MgMnRu2 (space group R-3m) / PET-OMat-S (machine-learned potential) / ΔEf 0.11 eV atom⁻¹
SnSe (space group Imm2) / optB88-vdW / ΔEf -0.54 eV atom⁻¹; vs observed: SnSe (Pnma): formation enthalpy -88.7 kJ/mol